Simulation summary

formula; symmetry; functional; calculated band gap [eV]
Ti3MoCu2; P4/mmm; r²SCAN+rVV10; 0.00
Cd2Mg4Se5Te; P1; HSE06; 2.74
PtZn2Zr; F-43m; PBEsol; 0.00
Ag2Al; Cm; r2SCAN; 0.00